Calculated properties

At the SevenNet-0 (machine-learned potential) level, Pd12Nb3Ti (space group P-3m1) shows a B0 of 190 GPa.
At the MACE-MPA-0 (machine-learned potential) level, WTi2O6 (space group C2) (remark: doubtful: it relaxed to a cell whose proportions differ from the given one's by over 8%) shows a B0 of 44 GPa.
At the PBEsol level, Tl5FeY (space group I4/mmm) shows a B0 of 60 GPa.
At the PBEsol level, W4NiGaS8 (space group F-43m) shows a B0 of 148 GPa.
At the MACE-MPA-0 (machine-learned potential) level, Zn5CdCuO7 (space group R3m) shows a B0 of 119 GPa.
According to PET-OMat-S (machine-learned potential), TaFeSr2O6 (space group P4/mmm) has a B0 of 152 GPa.
According to r2SCAN, Al5Ag2Ta (space group I4/mmm) has a B0 of 103 GPa.
According to r2SCAN, HgK2Rb2P2 (space group R-3m) has a B0 of 17 GPa.